First-principles data

* La3Ni2O7 in P21/m: r²SCAN+U density 7.06 g/cm³
* CaMgAl4C4 in P2/m: r2SCAN formation energy -0.3 eV/atom